Simulation summary

BrPoRh, freestanding sheet; DFT-r2SCAN; ionization potential 5.3 eV
Fe6B2Si (space group Immm), Co substituting for Fe (10-fold site), 1 in 24; DFT-PBEsol; substitution energy -0.1 eV